DFT results

1. Hf6AuAs2 in P-62m: rev-vdW-DF2 (remark: doubtful: it includes the strain energy of another functional's geometry) heat of formation -0.6 eV/atom
2. RhPt3 in Pm-3m: hybrid DFT (HSE06) (remark: doubtful: it includes the strain energy of another functional's geometry) heat of formation 0.0 eV/atom
3. K2BaCd2Te4 in C2/m: GAM (remark: doubtful: it includes the strain energy of another functional's geometry) heat of formation -0.8 eV/atom
4. Y2RhSi3 in P6_3/mmc: hybrid DFT (HSE06) (remark: doubtful: it includes the strain energy of another functional's geometry) heat of formation -1.1 eV/atom
5. ordered IrAl0.5In0.5O4 in P-1: DFT (r2SCAN) heat of formation -1.5 eV/atom
6. Sc6PtCu5 in Cmmm: DFT-PBEsol heat of formation -0.4 eV/atom
7. ordered Y2NBr0.5Cl2.5 in Cm: SevenNet-l3i5+D3(BJ) (machine-learned potential) heat of formation -2.2 eV/atom
8. SnAsTe3 in R3m: vdW-DF2 (remark: doubtful: it includes the strain energy of another functional's geometry) heat of formation 0.1 eV/atom
9. Mg3Si2 in P43212: hybrid DFT (HSE06) (remark: doubtful: it includes the strain energy of another functional's geometry) heat of formation 0.0 eV/atom
10. ordered ZnSe0.5Te0.125S0.375 in R3m: hybrid DFT (HSE06) heat of formation -0.8 eV/atom
11. TaTe3 in P21/m, sheet, 1 layer: optB86b-vdW (remark: doubtful: it includes the strain energy of another functional's geometry) heat of formation -0.2 eV/atom
12. Y2PtTe in R-3m: r²SCAN+SOC (remark: doubtful: it includes the strain energy of another functional's geometry) heat of formation -1.4 eV/atom
13. ordered Ba0.75Sr0.25SbH in P1: DFT-PBEsol heat of formation -0.7 eV/atom
14. monoclinic Ba2BiSbO6: DFT (LDA) (remark: doubtful: it includes the strain energy of another functional's geometry) heat of formation -2.3 eV/atom
15. 4H(a)-tantalum(IV) selenide, two-dimensional crystal, 1 layer: HSE06+D3(BJ) (remark: doubtful: it includes the strain energy of another functional's geometry) heat of formation -0.7 eV/atom
16. ZrNb2Te6 in C2/m, two-dimensional crystal, 1 layer: optB86b-vdW (remark: doubtful: it includes the strain energy of another functional's geometry) heat of formation -0.4 eV/atom
17. WPt2Ni2 in C2/m: BEEF-vdW (remark: doubtful: it includes the strain energy of another functional's geometry) heat of formation -0.2 eV/atom
18. ordered Cu2HgSn0.5Ge0.5S4 in Amm2: DFT-PBEsol heat of formation -0.3 eV/atom
19. InGa5NP4As in R3: r²SCAN+D3(BJ)-ATM heat of formation -0.4 eV/atom
20. BeZnGe2As4 in I-4: PET-MAD-S 1.6 (machine-learned potential) heat of formation -0.2 eV/atom
21. Ge3S2Se in P2_1/m: r²SCAN+rVV10 heat of formation -0.3 eV/atom
22. ordered K0.25Na0.75CuS in C2/m: DFT-PBEsol heat of formation -0.7 eV/atom
23. Ta3Mo3CN5 in P2: DFT (r2SCAN) heat of formation -0.8 eV/atom
24. SiAsS in P-1: rev-vdW-DF2 heat of formation -0.3 eV/atom